compound & system & theory & remark & nuclear quadrupole coupling constant C_Q of ¹⁷O [MHz] \\
\hline
InGaZnO4 (amorphous, quench rate = 3 K/ps) & O atom (bonded to 1 Ga and 2 Zn; to 1 Ga and 3 Zn without the defect; 1.93 Å from the defect) at interstitial H (charge +1; as a hydroxyl; nearest metals In at 2.6 Å, Zn at 2.6 Å, In at 2.6 Å, Ga at 2.7 Å and Zn at 2.9 Å) & LAK on r2SCAN geometries & such values missed their lab check; a learned potential made the glass; includes a lasting rearrangement of the glass & 3.90 \\